First-principles data

Cd1 Cs1 F6 Rh1 (Imma) was studied in r²SCAN, where its Cs 5p electron count per atom (filled states) equals 6.0, its centroid of the occupied Cs 5p PDOS (E<sub>VBM</sub> = 0) equals -6.95 eV, its Cd 4d electron count per atom (filled states) equals 9.9, its centroid of the occupied Cd 4d PDOS (E<sub>VBM</sub> = 0) equals -6.56 eV, its Rh 4d electron count per atom (filled states) equals 7.0 and its centroid of the occupied Rh 4d PDOS (E<sub>VBM</sub> = 0) equals -1.93 eV.
Al2 Cu1 O12 Se4 (P2<sub>1</sub>/c) was studied in r2SCAN+U+rVV10, where its O 2p electron count per atom (filled states) equals 4.9 and its centroid of the occupied O 2p PDOS (E<sub>VBM</sub> = 0) equals -3.09 eV.
Sc5 Zr2 (C2/c) was studied in r²SCAN, where its rigidity modulus equals 37.9 GPa, its modulus of elasticity equals 95.3 GPa, its Poisson coefficient equals 0.26, its calculated density equals 3.97 g/cm³, its bulk modulus equals 65.6 GPa and its Ranganathan–Ostoja-Starzewski anisotropy index equals 0.03.
Pb2MoO5 (C2/m) was studied in r²SCAN, where its hole effective mass m<sub>h</sub>* at 2° from [001] equals 1.4 m_0, its effective mass of holes in the b direction equals 1.8 m_0 and its hole effective mass at 2° from the normal to the bc plane equals 41 m_0.
Au5 La6 Zn1 (Immm) was studied in r²SCAN, where its maximum ρλ over the transport axes equals 17.6 ×10⁻¹⁶ Ω m².
Cr1 O8 Ta2 Zn2 (C2/c) was studied in HSE, where its size of the largest magnetic moment inside any chromium atomic sphere equals 3.11 Bohr magnetons.
La2ScPt2 (P4/mbm) was studied in r²SCAN, where its Sc local moment equals 0.10 Bohr magnetons.
Within r²SCAN, Pd4 Pt1 Sc5 (P4/mmm) is found to have a Sc 3d electron count per atom (filled states) of 1.7, an occupied Sc 3d band center relative to the Fermi level of -2.59 eV, a Pd 4d electron count per atom (filled states) of 9.3, an occupied Pd 4d band center relative to the Fermi level of -3.69 eV, a Pt 5d electron count per atom (filled states) of 9.0 and an occupied Pt 5d band center relative to the Fermi level of -3.94 eV.
Cu1 In1 La2 Se5 (Cmc2<sub>1</sub>) was studied in r²SCAN, where its nearest-neighbour Cu–Se distance equals 2.39 Å, its nearest-neighbour In–Se distance equals 2.69 Å and its nearest-neighbour La–Se distance equals 3.00 Å.
La2 Pt3 Zn6 (P-62m) was studied in r²SCAN, where its total DOS at the Fermi energy calculated with SOC equals 0.45 per eV per atom and its cohesive energy including spin-orbit coupling equals 3.59 eV atom⁻¹.
Within r²SCAN, LiScTiO4 (Imma) is found to have an effective electron mass in the a direction of 0.78 m_0, a m<sub>e</sub>*[010] of 1.4 m_0 and a m<sub>e</sub>*[001] of 1.8 m_0.
Within r²SCAN, Au1 Mg1 O2 (P-1) is found to have a band-gap shift per unit pressure of -5.4 meV/GPa, a calculated band gap volume deformation potential of 0.69 eV, a calculated slope of the minimum direct gap vs. ln(V/V<sub>0</sub>) of 0.43 eV and a bulk modulus of 128 GPa.
Within r²SCAN, Al2 Au5 Sr1 (Immm) is found to have a reflectance at 450 nm of 70 %, a reflectance at 550 nm of 74 %, a reflectance at 633 nm of 74 % and a reflectance at 650 nm of 74 %.
Within r²SCAN, S1 Sc1 (P6<sub>3</sub>/mmc) is found to have a compression modulus of 107 GPa.
Within r2SCAN+U, Co1 Nb1 O7 Sr3 (P1) is found to have a CBM effective mass of 0.46 m_0.
Within r²SCAN, Cu1 Pd8 Y3 (R3m) is found to have a ⟨ε<sub>2</sub>^inter⟩ (800–2500 nm) of 45.
Within r2SCAN+U, Fe7 O24 P6 (P-1) is found to have an n-type DOS effective mass of 18 m_0, a CB effective density of states at 300 K of 1.9e+21 per cm³, an E(next same-spin CB) − E(lowest CB) of 0.10 eV, a valence band DOS mass of 20 m_0, an effective valence band density of states (300 K) of 2.3e+21 per cm³ and a spacing between the uppermost valence band and the next one of like spin of 0.06 eV.
ZrTa2Mn9 (R-3m) was studied in r²SCAN, where its free-carrier plasma frequency equals 1.17 eV, its rms electron group velocity at E<sub>F</sub> equals 1.15 ×10⁵ m/s, its ρ<sub>0λ</sub> product equals 44.8 ×10⁻¹⁶ Ω m², its min. plasma freq. equals 1.05 eV, its largest principal value of ω<sub>p</sub> equals 1.23 eV and its ρ<sub>0λ</sub> along the best axis equals 41.3 ×10⁻¹⁶ Ω m².
Within r2SCAN+U, Cl6 Pu1 Rb2 (Cmc2<sub>1</sub>) is found to have an energy above hull (E<sub>hull</sub>) of 0.0 meV atom⁻¹ and a calculated density of 3.71 g/cm³.
Within r²SCAN, As1 Cu1 Zr2 (P2<sub>1</sub>/m) (remark: metallic, and in good metals electrons carry most of the heat) is found to have a B/G ratio of 1.75, a P-wave velocity V<sub>P</sub> of 5.83 km s⁻¹, a v<sub>t</sub> of 3.32 km s⁻¹, an average speed of sound of 3.69 km s⁻¹, a Debye characteristic temperature of 419 K and a theoretical minimum κ<sub>L</sub> of 1.0 W/(m·K).
Within r2SCAN+rVV10, P1 S2 Se2 Y1 (P-1) is found to have a valence band DOS mass of 3.8 m_0, an effective valence band density of states (300 K) of 1.9e+20 per cm³ and an energy spacing of the two uppermost valence bands of 0.42 eV.
I5 K2 Mn1 (I4mm) was studied in r²SCAN, where its mean atomic spin moment of manganese including its induced spin density equals 3.99 Bohr magnetons.
Mg3Pt2Al (Fd-3m) was studied in r²SCAN, where its total DOS at the Fermi energy calculated with SOC equals 0.36 per eV per atom and its cohesive energy including spin-orbit coupling equals 4.00 eV atom⁻¹.
B2 Cr1 Mn5 Nb2 (P4/mbm) was studied in r²SCAN, where its average QTAIM charge of Nb equals 1.06 e, its average QTAIM charge of Cr equals 0.21 e, its average QTAIM charge of Mn equals -0.01 e and its average QTAIM charge of B equals -1.15 e.
LiHo3Ge2O8F2 (C2/c) was studied in r²SCAN, where its electron effective mass m<sub>e</sub>* at 17° from c equals 0.46 m_0, its m<sub>e</sub>*[010] equals 0.54 m_0 and its electron effective mass m* along a direction tilted 17° from the reciprocal axis a* equals 0.55 m_0.
Pd1 Rh4 (Immm) was studied in r²SCAN, where its Rh–Rh nearest-neighbor distance equals 2.66 Å and its Pd–Pd nearest-neighbor distance equals 2.70 Å.
Within r²SCAN, In6 Rh4 Y1 (I-42m) is found to have an average QTAIM charge of Y of 1.71 e, an average QTAIM charge of Rh of -0.97 e and an average QTAIM charge of In of 0.36 e.
C<sub>8</sub>H<sub>8</sub>Br<sub>2</sub> (P2<sub>1</sub>/c) was studied in r2SCAN+rVV10, where its energy spacing of the two uppermost valence bands equals 0.00 eV.
Ca2CuZn2Sb3 (P63/mmc) was studied in r2SCAN+rVV10, where its average Bader volume per Ca atom equals 14.6 Å^3, its average Bader volume per Cu atom equals 18.7 Å^3, its average Bader volume per Zn atom equals 17.4 Å^3 and its average Bader volume per Sb atom equals 37.2 Å^3.
Within HSE, Br6 Ga1 K1 U1 (P-31c) is found to have a calculated bandgap of 2.60 eV.
Within r²SCAN, ThPS (P4/nmm) is found to have an average Bader volume per Th atom of 20.0 Å^3, an average Bader volume per P atom of 20.6 Å^3 and an average Bader volume per S atom of 24.3 Å^3.
Within r²SCAN, C1 Fe2 Mn3 Si1 (Cmcm) is found to have a Mn-3d N(E<sub>F</sub>) per eV per Mn atom of 0.37, a Fe-3d N(E<sub>F</sub>) per eV per Fe atom of 0.46, a Si-3p N(E<sub>F</sub>) per eV per Si atom of 0.14 and a C-2p N(E<sub>F</sub>) per eV per C atom of 0.12.